Within GGA-PBEsol, W<sub>2</sub>IrAg (space group Pmm2, #25) (remark: doubtful: it includes the strain energy of another functional's geometry) is found to have a formation energy from the elements of 0.23 eV per atom. TaIrSi<sub>2</sub> (space group Pmn2<sub>1</sub>, #31) was studied in GGA-PBE, where its density equals 12.27 g/cc, its mean nearest-neighbor separation equals 2.544 Å, its a-axis length equals 4.131 Å, its lattice parameter b equals 5.594 Å, its unit-cell parameter c equals 5.029 Å and its mean distance d<sub>avg</sub> of the 15 nearest atoms from the Ta site equals 2.975 Å. BaSrO2 (space group P4/mmm) was studied in GGA-PBE, where its volume equals 20.3 Å³ per atom. Al3GaInP5 (space group Imm2) (+2.4% biaxial strain parallel to (010), zero out-of-plane strain) was studied in GGA-PBEsol, where its calculated band gap equals 1.24 eV. Within LDA, MnTe (space group P63/mmc) is found to have an avg. Fermi velocity v<sub>F</sub> of 2.820 10⁵ m/s and a largest single-site spin moment (m<sub>max</sub>) of 3.574 μ_B. In the lab, it shows an ordered moment of 5 μB (NiAs type, for Mn). Within HSE, ScBi2FeO6 (space group R3) (+2% biaxial strain in the (0001) plane) is found to have a calculated band gap of 3.29 eV. Within r²SCAN, a sheet of BiSbSe2Te (+1% biaxial strain in its plane) is found to have a lowest Γ-point phonon frequency excluding acoustic modes (imaginary reported as negative) of 43.10 1/cm. Ag2Ta4O11 (space group R-3c) (on the lattice of Na2Ta4O11) was studied in r²SCAN, where its electron effective mass equals 0.51 m0. Within GGA-PBE, Ta (space group Im-3m, #229) is found to have a K<sub>0</sub> of 195 GPa. Experimentally, it has a bulk modulus of 196.3 GPa (bcc, polycrystal, 298 K). In<sub>2</sub>GaAlO<sub>6</sub> (space group R3, #146) (uniaxial ε_[0001] = +2%, ε<sub>⊥</sub> = 0) was studied in optB88-vdW, where its hole effective mass m<sub>h</sub>* harmonically averaged over directions equals 1.641 m0. Within GGA-PBE, SiZr<sub>2</sub>TiO<sub>8</sub> (space group C2/m, #12) is found to have a hole effective mass m<sub>h</sub>* harmonically averaged over directions of 1.998 m0. Within r²SCAN, ScMn2NbO6 (space group R3) is found to have a total magnetic moment per atom of 0.00 μB/atom. Within r²SCAN, MgO (space group Fm-3m) (-1.6% uniaxial strain along [111]) is found to have an E<sub>strain</sub> of 2.920 meV/atom and a uniaxial normal stress (compression negative) of -5.844 GPa. Within GGA-PBE, GeSi<sub>11</sub> (space group P-4m2, #115) (ε<sub>biax</sub> = +3.6% in the (001) plane) is found to have an a-axis length of 4.023 Å, a unit-cell parameter c of 16.00 Å, a density of 2.446 g/cc, a mean nearest-neighbor separation of 2.410 Å, a shortest Si nearest-neighbour distance of 2.405 Å and a longest Si–neighbour distance in the first coordination sphere of 2.442 Å. Cu2Sb (space group P4/nmm) was studied in vdW-DF-cx (remark: doubtful: it includes the strain energy of another functional's geometry), where its formation energy from the elements equals 0.08 eV per atom. In the lab, it shows a formation enthalpy of -2.75 kcal/mol. W<sub>2</sub>MoSi<sub>6</sub> (space group Fmmm, #69) (ε_[010] = -0.8%, uniaxial) was studied in LDA (remark: doubtful), where its electronic DOS in a window of about ±0.2 eV centered on the Fermi energy equals 0.087 states/eV per atom. GaAlNSb (space group P3m1, #156) was studied in GGA-PBE, where its formation energy from the elements equals 0.08 eV per atom. WMo<sub>3</sub>S<sub>4</sub>Te<sub>4</sub> (space group Pm, #6) (ε<sub>biax</sub> = +3% in the (001) plane) was studied in GW (G0W0 from PBEsol), where its calculated band gap equals 0.74 eV. Within PET-OMAD-S (machine-learned potential), Sr<sub>2</sub>TiSnO<sub>6</sub> (space group P4/mmm, #123) (at 3 GPa) (remark: without LO-TO splitting) is found to have a highest optical phonon frequency at Γ of 816 1/cm. Within CHGNet 0.3.0 (machine-learned potential), a sheet of HfSnS2Se2 (+6% biaxial strain in its plane) is found to have an E<sub>strain</sub> of 30.20 meV/atom and an average in-plane stress (tensile positive) of 1.804 N/m. Within PET-OMAD-S (machine-learned potential), ordered SnS<sub>0.25</sub>Se<sub>0.75</sub> (space group P4/mmm, #123) is found to have a volume of 25.7 Å³ per atom. Within GGA-PBE, TiSi (space group Cmmm, #65) (-4.5% equibiaxial strain in (001), other strain components zero) is found to have an electronic DOS in a window of about ±0.2 eV centered on the Fermi energy of 0.495 states/eV per atom, an E<sub>strain</sub> of 57.85 meV/atom and an average in-plane normal stress (+ tensile, − compressive) of -15.80 GPa. KLaTi2O6 (space group Amm2) was studied in GGA-PBE, where its a-axis length equals 7.861 Å, its lattice parameter b equals 5.586 Å, its unit-cell parameter c equals 5.605 Å, its density equals 4.989 g/cc and its mean nearest-neighbor separation equals 2.067 Å. Within GGA-PBE, ordered Sc<sub>0.5</sub>In<sub>0.5</sub>N (space group P4/mmm, #123) is found to have an a-axis length of 3.255 Å, a unit-cell parameter c of 4.659 Å, a density of 6.317 g/cc and a mean nearest-neighbor separation of 2.302 Å.